First-principles data

Compound & Case & Functional & Remark & Segregation energy from an interstitial site in bulk Rh (negative if bound) (most stable site) [eV] \\
\hline
N at the coincidence interface of Rh(111) with TiN(001) & one solute atom per 1.00 nm², matched at 16:11 surface cells, rotated by 4.3°, TiN strained by 2.4% and -0.8% & RPBE & not checked against measurements; an idealized interface, with no sites tried inside the TiN & -1.15 \\